First-principles data

Pb7S3Se4 (C2/m), neutral V_S defect (site 2 of 2), 42-atom cell, from the pure elements
functional: HSE06
ΔE_f: 2.28 eV

In2Al5P4Sb3 (Cm), neutral V_P defect (site 2 of 4), 70-atom cell, from the pure elements
functional: r2SCAN
ΔE_f: 3.79 eV

Mo5Ag (C2/m), neutral Ag_Mo defect (site 3 of 3), 36-atom cell, Ag-rich
functional: r2SCAN
ΔE_f: 1.32 eV

Ca3Ni2Zn2Sb4 (P-3m1), neutral V_Ni defect, 33-atom cell, from the pure elements
functional: PBEsol
ΔE_f: 0.33 eV

Ni2H (P-3m1), neutral C_i defect, 27-atom cell, Ni-rich
functional: AM05
remark: doubtful: it includes the strain energy of another functional's geometry
ΔE_f: 0.20 eV

CaSiF6 (Fm-3m), neutral V_Si defect, 32-atom cell, from the pure elements
functional: MACE-MPA-0 (machine-learned potential)
ΔE_f: 21.15 eV

MoRh7 (Fm-3m), neutral C interstitial, 32-atom cell, Rh-rich
functional: PET-OMAD-S (machine-learned potential)
ΔE_f: 1.21 eV

MgNi4P2 (P4_2/mnm), neutral P_Ni defect, 28-atom cell, from the pure elements
functional: HSE06
remark: doubtful: it includes the strain energy of another functional's geometry
ΔE_f: 1.04 eV

Na2MnSnBr6 (R3), neutral Br_Sn defect, 40-atom cell, from the pure elements
functional: MS1
remark: doubtful: it includes the strain energy of another functional's geometry
ΔE_f: 3.09 eV

K3Cu3As2 (R-3m), neutral Cu-on-As antisite, 32-atom cell, from the pure elements
functional: PBEsol
ΔE_f: 3.20 eV

Fe2PtPdNi8 (P4/mmm), neutral V_Pd defect, 48-atom cell, from the pure elements
functional: MACE-MPA-0 (machine-learned potential)
ΔE_f: 1.03 eV

ordered Sn0.25Ge0.625Si0.125 (Cm), neutral V_Si defect, 32-atom cell, from the pure elements
functional: PBEsol
remark: doubtful: it relaxed to a cell whose proportions differ from the given one's by over 8%
ΔE_f: 1.16 eV

TaWSe4 (P-6m2), neutral F_i defect, 24-atom cell, from the pure elements
functional: LDA
remark: doubtful: it includes the strain energy of another functional's geometry
ΔE_f: -1.61 eV

Pb3Cd3S4Se2 (Cm), neutral V_Pb defect (site 1 of 3), 36-atom cell, from the pure elements
functional: PET-MAD-S 1.6 (machine-learned potential)
ΔE_f: 2.38 eV

Al8Ge (I4/mmm), neutral V_Al defect (next to 11 Al and 1 Ge), 27-atom cell, Ge-rich
functional: SCAN+rVV10
remark: doubtful: it includes the strain energy of another functional's geometry
ΔE_f: 0.62 eV

InGa3AlSb5 (P1), neutral V_Sb defect (next to 2 Ga and 2 In), 30-atom cell, from the pure elements
functional: HSE06
remark: doubtful: it includes the strain energy of another functional's geometry
ΔE_f: 2.75 eV

In4Al2N5As (Cm), neutral V_In defect (site 1 of 4), 36-atom cell, from the pure elements
functional: optB88-vdW
remark: doubtful: it includes the strain energy of another functional's geometry
ΔE_f: 2.94 eV

Sn4Ge11Si (P3m1), neutral Ge vacancy (site 6 of 11), 48-atom cell, from the pure elements
functional: BEEF-vdW
remark: doubtful: it includes the strain energy of another functional's geometry
ΔE_f: 1.75 eV

Pb3SnSSe3 (Amm2), neutral S_Sn defect, 32-atom cell, from the pure elements
functional: PBEsol
ΔE_f: 2.24 eV

c-Hf3N4, neutral N_i defect, 28-atom cell, N-rich
functional: SCAN
remark: doubtful: it includes the strain energy of another functional's geometry
ΔE_f: 4.02 eV

SnSi5Ge6 (P2), neutral Sn_Ge defect (next to 4 Si), 24-atom cell, from the pure elements
functional: SOGGA11
ΔE_f: 0.43 eV

PdPt3S4 (P42/m), neutral Pd-on-S antisite, 32-atom cell, from the pure elements
functional: MACE-MPA-0 (machine-learned potential)
ΔE_f: 2.29 eV

Cd4OF6 (P42/nmc), neutral Cd vacancy, 44-atom cell, from the pure elements
functional: r2SCAN
ΔE_f: 6.69 eV

Ta3W4Mo2 (P-3m1), neutral V_Mo defect, 36-atom cell, from the pure elements
functional: HSE06
remark: doubtful: it includes the strain energy of another functional's geometry
ΔE_f: 5.81 eV